SrRhP in #198, (520)-oriented surface; DFT (r2SCAN); surface energy 1.15 J/m²
Sr7In3N2 in #65, (041)-oriented surface; DFT (PBEsol); surface energy 0.63 J/m²
Ga2SeS in #156, (10-14)-oriented surface; r2SCAN+rVV10 (remark: perhaps lowered by a distortion); surface energy 0.32 J/m²
Ca3CdO4 in #59, (001)-oriented surface; r2SCAN+rVV10; surface energy 0.96 J/m²
Fe2Co3Ga in #164, (10-12)-oriented surface; DFT (r2SCAN); surface energy 2.39 J/m²
HoIr3Ge7 in #167, (02-21)-oriented surface; r2SCAN+rVV10; surface energy 1.59 J/m²
Ta2Au in #136, (001)-oriented surface; DFT (r2SCAN); surface energy 2.44 J/m²
SbSeS5 in P1, (011) surface; r2SCAN+rVV10; surface energy 0.14 J/m²
Hf4NiAs in I422, (112) surface, no spin; DFT (r2SCAN); surface energy 1.97 J/m²
PtTeCl2 in P-1, (001) surface; r2SCAN+rVV10; surface energy 0.17 J/m²
Mn2Fe5Al in #166, (11-23)-oriented surface; DFT (r2SCAN) (remark: perhaps lowered by a distortion); surface energy 1.98 J/m²
SbAsSe3 in #14, (010)-oriented surface; r2SCAN+rVV10; surface energy 0.19 J/m²